Calculated properties

Task: estimate the HSE06 result for the Mn_Al defect in w-aluminum nitride (charge +1, spin 3/2, about Cs symmetry, nucleus: Al with 4 N at 1.87 to 1.94 Å, 3.05 Å from the atom with the most spin, mean of 2 alike) (remark: the isotropic part lacks core polarization).
Answer: principal ²⁷Al hyperfine coupling of smallest magnitude 2.66 MHz, intermediate-magnitude principal value of the ²⁷Al hyperfine tensor 2.86 MHz and largest-magnitude principal component of A(²⁷Al) 5.19 MHz